- amorphous SiO2 with 4.1 OH per nm², N atom (in a molecule with no bond to the surface; bonded to 2 H and N; accepting 2 H bonds from O; one of 2 alike) of intact adsorbed N2H4, coverage 0.69 per nm²: HSE06 ΔSCF on r2SCAN+rVV10 geometries (remark: not checked against measurements; one small patch, and a learned potential made the glass; the surface is metastable, as it has a lower form) chemical shift ΔEb of the nitrogen 1s binding energy relative to nitrogen bonded to 2 hydrogen atoms and to nitrogen in N2H4 vapour 1.07 eV
- β-trisilicon tetranitride (space group P6_3/m), C substitutional on N next to a C substitutional on N, charge 0, on the N site with 3 Si at 1.73 Å, atom: N with 3 Si at 1.70 to 1.72 Å, 2.8 Å from the defect: HSE06 ΔSCF on r2SCAN geometries (remark: such values missed their lab check) ΔEB(N 1s) relative to the same site in the perfect lattice -0.33 eV, N 1s BE shift referenced to the mean over N sites in the pristine host -0.23 eV